With DFT (r2SCAN), we obtain for Nb4AlC2 in Cmcm a CIE L* of 77, an a* of 1, a CIE b* of 3 and a chroma C* of 3.

With DFT (r2SCAN), we obtain for AgAuZn4 in C2/m a CIE L* of 89, an a* of 1, a CIE b* of 2 and a chroma C* of 2.

Calculations on Cu8ZnIn3 in R3m with DFT (r2SCAN) yield a CIE L* of 86, an a* of 2, a CIE b* of 0.00 and a chroma C* of 2.

Calculations on HoFe2Si2 in I4/mmm with DFT (r2SCAN) yield a CIE L* of 73, an a* of -1, a CIE b* of 7 and a chroma C* of 7.

Calculations on Ca2Au9Bi in R-3m with DFT (r2SCAN) yield a CIE L* of 81, an a* of 1, a CIE b* of 2 and a chroma C* of 2.

With DFT (r2SCAN), we obtain for ScHfBi in I4/mmm a CIE L* of 68, an a* of 10, a CIE b* of -5 and a chroma C* of 11.

Calculations on MnNi3 in C2/m with DFT (r2SCAN) yield a CIE L* of 81, an a* of 0.00, a CIE b* of 4 and a chroma C* of 4.

With DFT (r2SCAN), we obtain for Zr5Rh6Zn in Immm a CIE L* of 70, an a* of 1, a CIE b* of -1 and a chroma C* of 2.

With DFT (r2SCAN), we obtain for MnCo2AuN in P4/mmm a CIE L* of 76, an a* of 0.00, a CIE b* of 0.00 and a chroma C* of 0.00.

Calculations on La4PS3 in Pm-3m with r2SCAN+rVV10 yield a CIE L* of 44, an a* of 3, a CIE b* of -14 and a chroma C* of 14.

Calculations on CeAgSb2 in P4/nmm with r2SCAN+rVV10 yield a CIE L* of 74, an a* of 1, a CIE b* of 0.00 and a chroma C* of 1.

Calculations on Y3MgPd2 in P4/mmm with DFT (r2SCAN) yield a CIE L* of 76, an a* of 0.00, a CIE b* of 8 and a chroma C* of 8.

Calculations on Ti6SnN in R-3m with DFT (r2SCAN) yield a CIE L* of 82, an a* of -4, a CIE b* of 8 and a chroma C* of 9.

With DFT (r2SCAN), we obtain for Sc3RuRh2 in P4/mmm a CIE L* of 71, an a* of 10, a CIE b* of 8 and a chroma C* of 13.

Calculations on Nb2CrMn in P4/mmm with DFT (r2SCAN) yield a CIE L* of 81, an a* of -1, a CIE b* of -2 and a chroma C* of 2.

With DFT (r2SCAN), we obtain for CaNiGaSi in R3m a CIE L* of 73, an a* of -4, a CIE b* of 7 and a chroma C* of 8.

Calculations on Y3Pt2Si2 in Cmcm with DFT (r2SCAN) yield a CIE L* of 76, an a* of -1, a CIE b* of 11 and a chroma C* of 11.

With DFT (r2SCAN), we obtain for Sc2Ni3Zn4 in Fmmm a CIE L* of 84, an a* of 0.00, a CIE b* of 7 and a chroma C* of 7.

Calculations on YRh7 in Fm-3m with DFT (r2SCAN) yield a CIE L* of 90, an a* of 1, a CIE b* of 4 and a chroma C* of 4.

With DFT (r2SCAN), we obtain for Ir2ZnGe in P4/mmm a CIE L* of 77, an a* of 0.00, a CIE b* of 1 and a chroma C* of 1.

With DFT (r2SCAN), we obtain for Sc6ZnIn in P4/mmm a CIE L* of 77, an a* of 2, a CIE b* of 15 and a chroma C* of 15.

With DFT (r2SCAN), we obtain for La4Ni3Ag in Pmm2 a CIE L* of 78, an a* of 1, a CIE b* of 1 and a chroma C* of 2.

Calculations on W2Rh9Pt in P4/mmm with DFT (r2SCAN) yield a CIE L* of 87, an a* of 2, a CIE b* of 1 and a chroma C* of 2.

Calculations on Mg4RhZn3 in P4/mmm with DFT (r2SCAN) yield a CIE L* of 89, an a* of 4, a CIE b* of 2 and a chroma C* of 5.